{"formula": "the gas-phase reaction W(CF3)Cl5 → WCl5 + CF3", "xc": "a collision-limit estimate on PBE0-D3(BJ)", "remark": "not checked against measurements; spin-orbit coupling is treated only roughly", "log10 k_∞ (s⁻¹), upper bound, 200 °C": 11.1, "log10 k_∞ (s⁻¹), upper bound, 300 °C": 12.5}
{"formula": "gas-phase reaction IrI2 → IrI + I", "xc": "a collision-limit estimate on PBE0-D3(BJ)", "remark": "not checked against measurements; spin-orbit coupling is treated only roughly", "log10 k_∞ (s⁻¹), upper bound, 200 °C": -15.1, "log10 k_∞ (s⁻¹), upper bound, 300 °C": -9.5, "log10 k_∞ (s⁻¹), upper bound, 400 °C": -5.6}
{"formula": "gas-phase reaction Co(MeCp)2 → Co(MeCp) + MeCp", "xc": "a collision-limit estimate on CCSD(T)//PBE0-D3(BJ)", "remark": "not checked against measurements; a ground state's spin is unsure; a large T1 diagnostic; the program warned about an electronic state", "log10 k_∞ (s⁻¹), upper bound, 200 °C": -27.4, "log10 k_∞ (s⁻¹), upper bound, 300 °C": -19.1, "log10 k_∞ (s⁻¹), upper bound, 400 °C": -13.2}
{"formula": "the gas-phase reaction Ti(NMe2)3(OH) → Ti(NMe2)2(OH) + NMe2", "xc": "a collision-limit estimate on ωB97M-V//PBE0-D3(BJ)", "remark": "not checked against measurements; unsure, as CCSD(T) disagrees", "log10 k_∞ (s⁻¹), upper bound, 200 °C": -13.7, "log10 k_∞ (s⁻¹), upper bound, 300 °C": -7.9, "log10 k_∞ (s⁻¹), upper bound, 400 °C": -3.7}
{"formula": "gas-phase reaction CoEt(CO)4 → Co(CO)4 + Et", "xc": "a collision-limit estimate on r2SCAN-D4//PBE0-D3(BJ)", "remark": "not checked against measurements", "log10 k_∞ (s⁻¹), upper bound, 200 °C": 3.3, "log10 k_∞ (s⁻¹), upper bound, 300 °C": 6.3, "log10 k_∞ (s⁻¹), upper bound, 400 °C": 8.3}
{"formula": "gas-phase reaction CuCl(CO) → CuCl + CO", "xc": "a collision-limit estimate on ωB97M-V//PBE0-D3(BJ)", "remark": "not checked against measurements; unsure, as CCSD(T) disagrees", "log10 k_∞ (s⁻¹), upper bound, 200 °C": 0.7, "log10 k_∞ (s⁻¹), upper bound, 300 °C": 3.6, "log10 k_∞ (s⁻¹), upper bound, 400 °C": 5.7}
{"formula": "gas-phase reaction [CuBr]2 → 2 CuBr", "xc": "a collision-limit estimate on PBE0-D3(BJ)", "remark": "not checked against measurements", "log10 k_∞ (s⁻¹), upper bound, 200 °C": -7.1, "log10 k_∞ (s⁻¹), upper bound, 300 °C": -3.0, "log10 k_∞ (s⁻¹), upper bound, 400 °C": -0.1}
{"formula": "gas-phase reaction InF3(CO) → InF3 + CO", "xc": "a collision-limit estimate on r2SCAN-D4//PBE0-D3(BJ)", "remark": "not checked against measurements", "log10 k_∞ (s⁻¹), upper bound, 200 °C": 11.1, "log10 k_∞ (s⁻¹), upper bound, 300 °C": 12.0, "log10 k_∞ (s⁻¹), upper bound, 400 °C": 12.7}
{"formula": "gas-phase reaction Cd(NMe2)2 → Cd(NMe2) + NMe2", "xc": "a collision-limit estimate on r2SCAN-D4//PBE0-D3(BJ)", "remark": "not checked against measurements", "log10 k_∞ (s⁻¹), upper bound, 200 °C": 0.4, "log10 k_∞ (s⁻¹), upper bound, 300 °C": 3.8, "log10 k_∞ (s⁻¹), upper bound, 400 °C": 6.2}
{"formula": "gas-phase reaction MgCp(tBu) → MgCp + tBu", "xc": "a collision-limit estimate on ωB97M(2)//PBE0-D3(BJ)", "remark": "not checked against measurements", "log10 k_∞ (s⁻¹), upper bound, 200 °C": -3.9, "log10 k_∞ (s⁻¹), upper bound, 300 °C": 0.0, "log10 k_∞ (s⁻¹), upper bound, 400 °C": 2.8}
{"formula": "gas-phase reaction Fe(C6H6)(C4H6) → Fe(C4H6) + C6H6", "case": "C4H6: butadiene", "xc": "a collision-limit estimate on PBE0-D3(BJ)", "remark": "not checked against measurements", "log10 k_∞ (s⁻¹), upper bound, 200 °C": 4.7, "log10 k_∞ (s⁻¹), upper bound, 300 °C": 7.5, "log10 k_∞ (s⁻¹), upper bound, 400 °C": 9.4}
{"formula": "the gas-phase reaction HfCl3(hmds) → HfCl3 + hmds", "case": "hmds: bis(trimethylsilyl)amido", "xc": "a collision-limit estimate on CCSD(T)//PBE0-D3(BJ)", "remark": "not checked against measurements", "log10 k_∞ (s⁻¹), upper bound, 200 °C": -33.1, "log10 k_∞ (s⁻¹), upper bound, 300 °C": -23.7, "log10 k_∞ (s⁻¹), upper bound, 400 °C": -17.1}
{"formula": "gas-phase reaction Mn2(CO)10 → 2 Mn(CO)5", "xc": "a collision-limit estimate on PBE0-D3(BJ)", "remark": "not checked against measurements; the dimer is a loose pair", "log10 k_∞ (s⁻¹), upper bound, 200 °C": 3.4, "log10 k_∞ (s⁻¹), upper bound, 300 °C": 6.5, "log10 k_∞ (s⁻¹), upper bound, 400 °C": 8.7}
{"formula": "the gas-phase reaction [ZnCl(NEtMe)]2 → 2 ZnCl(NEtMe)", "xc": "a collision-limit estimate on PBE0-D3(BJ)", "remark": "not checked against measurements", "log10 k_∞ (s⁻¹), upper bound, 200 °C": 1.1, "log10 k_∞ (s⁻¹), upper bound, 300 °C": 4.5, "log10 k_∞ (s⁻¹), upper bound, 400 °C": 6.9}
{"formula": "gas-phase reaction AsH2(OSiMe3) → AsH2 + OSiMe3", "xc": "a collision-limit estimate on PBE0-D3(BJ)", "remark": "not checked against measurements", "log10 k_∞ (s⁻¹), upper bound, 200 °C": -17.1, "log10 k_∞ (s⁻¹), upper bound, 300 °C": -10.9, "log10 k_∞ (s⁻¹), upper bound, 400 °C": -6.6}
{"formula": "gas-phase reaction Ti(NMe2)3(OtBu) → Ti(NMe2)2(OtBu) + NMe2", "xc": "a collision-limit estimate on PBE0-D3(BJ)", "remark": "not checked against measurements", "log10 k_∞ (s⁻¹), upper bound, 200 °C": -13.7, "log10 k_∞ (s⁻¹), upper bound, 300 °C": -7.8, "log10 k_∞ (s⁻¹), upper bound, 400 °C": -3.7}